{"compound": "TaN", "space_group": "P-62m, hexagonal", "system": "O_{i} migration, via O–N kick-out, fastest direction in (001), O2 partial pressure 1 bar, dilute limit with compound formation ignored", "method": "r²SCAN+rVV10 + harmonic transition-state theory on rescaled r²SCAN geometries and vibrations", "remark": "not checked against measurements; a lower path may have been missed; beyond the dilute limit, so only a formal value", "log₁₀ of the permeability Φ (atoms m⁻¹ s⁻¹) at 100 °C": -16.4, "log₁₀ of the permeability Φ (atoms m⁻¹ s⁻¹) at 400 °C": -0.8, "log₁₀ of the permeability Φ (atoms m⁻¹ s⁻¹) at 800 °C": 6.5}
{"compound": "TiAlN2", "space_group": "I41/amd", "system": "I migration by the interstitial mechanism, at rest I takes a site of N and pushes that atom out, in the fastest direction, within the (001) plane, under 1 bar of I2, as if the solution stayed dilute and no compound formed", "method": "PBEsol + harmonic transition-state theory on rescaled r²SCAN geometries and vibrations", "remark": "not checked against measurements; the small cell strains the interstitial, raising its energy; the small cell strains the saddle, raising its energy; one saddle of the network is mostly a move of host atoms, with an assumed prefactor; a lower path may have been missed; reaching this path from the most stable site may cost more", "log₁₀ of the permeability Φ (atoms m⁻¹ s⁻¹) at 100 °C": -219.7, "log₁₀ of the permeability Φ (atoms m⁻¹ s⁻¹) at 400 °C": -114.4, "log₁₀ of the permeability Φ (atoms m⁻¹ s⁻¹) at 800 °C": -65.4}